DFT results

Mo3Au2 (space group I4/mmm) was studied in r²SCAN, where its lowest optical phonon frequency at Γ (imaginary shown as negative) equals 102.5 cm⁻¹.
Within HSE, BaGeAs2O8 (space group C2/m) (-3% biaxial strain in the (001) plane) is found to have a calculated E_g (direct) of 5.253 eV.
hexagonal IrPd (space group P-6m2, #187) was studied in PBEsol+SOC, where its calculated E_g equals 0.00 eV.
Within r²SCAN, tetragonal HgCdC4N4S4 (space group I-4, #82) (remark: doubtful: two programs disagree under PBEsol) is found to have a c of 4.240 Å. When it is measured, c = 4.218 Å (tetragonal).